Task: estimate the hybrid DFT (HSE06) result for a neutral vacancy on the hafnium sublattice in orthorhombic HfZr₂N in #36 (32-site supercell).
Answer: mean density of states in a window of roughly ±0.4 eV centred on EF 0.518 states/eV per atom

Q: What does LDA (VWN) give for tetragonal V₄MoRh₅ in #123?
A: The mean density of states in a window of roughly ±0.4 eV centred on EF is 1.030 states/eV per atom.

Q: What does HISS give for a neutral vacancy on the titanium sublattice in triclinic Ti₂CrMoC₄ in #2 (32-site supercell)?
A: The mean density of states in a window of roughly ±0.4 eV centred on EF is 0.154 states/eV per atom, the spin polarization P close to the Fermi level is -3.02 %, the net spin magnetisation per cell is 0.680 Bohr magnetons and the maximum local spin moment is 2.409 Bohr magnetons.

Q: What does rev-vdW-DF2 give for a neutral Cu vacancy in WMo3Cu2Al10 in Cmmm (32-atom cell)?
A: The mean density of states in a window of roughly ±0.4 eV centred on EF is 0.203 states/eV per atom.

Task: estimate the hybrid DFT (HSE06) result for Sc2Te in I4/mmm.
Answer: mean density of states in a window of roughly ±0.4 eV centred on EF 0.706 states/eV per atom

Task: estimate the r²SCAN+D3(BJ) result for a neutral vacancy on the niobium sublattice in orthorhombic TaNb₂WS₈ in #44 (24-site supercell).
Answer: mean density of states in a window of roughly ±0.4 eV centred on EF 0.453 states/eV per atom

Q: What does DFT (PBEsol) give for a substitutional niobium impurity at the zirconium site (next to 12 Zr) in tetragonal MgZr₃ in #123 (sublattice concentration 1/27)?
A: The mean density of states in a window of roughly ±0.4 eV centred on EF is 1.035 states/eV per atom.

Q: What does DFT (PBEsol) give for a neutral vacancy on the tungsten sublattice in cubic WMnFe₄ in #216 (24-site supercell)?
A: The mean density of states in a window of roughly ±0.4 eV centred on EF is 1.120 states/eV per atom, the spin polarization P close to the Fermi level is -1.98 % and the maximum local spin moment is 3.065 Bohr magnetons.

Task: estimate the DFT (r2SCAN) result for a substitutional carbon impurity at the nitrogen site in rhombohedral Ca₂N (dicalcium nitride) in #166 (sublattice concentration 1/16).
Answer: mean density of states in a window of roughly ±0.4 eV centred on EF 0.296 states/eV per atom

Q: What does mBEEF give for monoclinic MgRh₂Zn₃ in #11?
A: The mean density of states in a window of roughly ±0.4 eV centred on EF is 0.374 states/eV per atom.

Task: estimate the DFT (r2SCAN) result for a neutral Al interstitial in YPdAl in Pnma (24-atom cell).
Answer: mean density of states in a window of roughly ±0.4 eV centred on EF 0.504 states/eV per atom

Q: What does hybrid DFT (HSE06) give for a substitutional gallium impurity at the silicon site in Ti₂CSi MAX phase (dopant: Ga, 5.56%)?
A: The mean density of states in a window of roughly ±0.4 eV centred on EF is 0.287 states/eV per atom.

Task: estimate the DFT (PBEsol) result for a substitutional silicon impurity at the carbon site in hexagonal Nb₄AlSnC₂ in #187 (sublattice concentration 1/8).
Answer: mean density of states in a window of roughly ±0.4 eV centred on EF 0.477 states/eV per atom

Task: estimate the DFT (PBEsol) result for a substitutional phosphorus impurity at the germanium site (site 6 of 6) in monoclinic SnSi₆CGe₆ in #8 (sublattice concentration 1/18).
Answer: mean density of states in a window of roughly ±0.4 eV centred on EF 0.080 states/eV per atom

Task: estimate the HSE03 result for a substitutional germanium impurity at the indium site in Bi2Te3-type indium(III) telluride (sublattice concentration 1/14).
Answer: mean density of states in a window of roughly ±0.4 eV centred on EF 0.283 states/eV per atom

Q: What does DFT (PBEsol) give for a neutral strontium antisite on the zinc site (4-fold site) in tetragonal Sr₂Zn₃SnGe₄ in #115 (30-site supercell)?
A: The mean density of states in a window of roughly ±0.4 eV centred on EF is 0.299 states/eV per atom.

Q: What does HSEsol give for a neutral vacancy on the gold sublattice (site 1 of 4) in tetragonal Mg₂Au₉Zn in #123 (24-site supercell)?
A: The mean density of states in a window of roughly ±0.4 eV centred on EF is 0.220 states/eV per atom.

Q: What does GAM give for a substitutional bismuth impurity at the antimony site in monoclinic Au₇AgIn₂Sb₂ in #12 (sublattice concentration 1/4)?
A: The mean density of states in a window of roughly ±0.4 eV centred on EF is 0.415 states/eV per atom.

Q: What does OFR2 give for a substitutional zinc impurity at the platinum site (next to 4 Co and 8 Pt) in orthorhombic CoPt₃ in #47 (dopant: Zn, 16.7%)?
A: The mean density of states in a window of roughly ±0.4 eV centred on EF is 0.979 states/eV per atom, the spin polarization P close to the Fermi level is -39.34 %, the net spin magnetisation per cell is 4.923 Bohr magnetons and the maximum local spin moment is 1.956 Bohr magnetons.

Q: What does DFT (PBEsol) give for a neutral vacancy on the magnesium sublattice in rhombohedral Mg₂Ni₃Si in #166 (24-site supercell)?
A: The mean density of states in a window of roughly ±0.4 eV centred on EF is 0.523 states/eV per atom.

Q: What does DFT (r2SCAN) give for a substitutional lead impurity at the aluminum site (11-fold site) in δ-Al₃Ni₂ (sublattice concentration 1/18)?
A: The mean density of states in a window of roughly ±0.4 eV centred on EF is 0.257 states/eV per atom.

Q: What does DFT (PBEsol) give for a neutral vacancy on the iridium sublattice in tetragonal Ti₂Ir in #139 (27-site supercell)?
A: The mean density of states in a window of roughly ±0.4 eV centred on EF is 0.694 states/eV per atom.

Task: estimate the DFT (r2SCAN) result for a neutral vacancy on the scandium sublattice (next to 2 B, 2 Br and 2 Cl) in monoclinic Sc₄BBrCl₄ in #12 (30-site supercell).
Answer: mean density of states in a window of roughly ±0.4 eV centred on EF 0.324 states/eV per atom

Task: estimate the DFT-LDA result for a neutral vacancy on the nickel sublattice (site 1 of 2) in G-phase Ti₆Ni₇Al₁₆ (29-site supercell).
Answer: mean density of states in a window of roughly ±0.4 eV centred on EF 0.498 states/eV per atom